DFT results

crystal	symmetry	system	method	calculated lowest direct bandgap [eV]
MgCrO4	Cmcm, No. 63	fixed MgMoO4 cell	DD-r²SCANH	4.750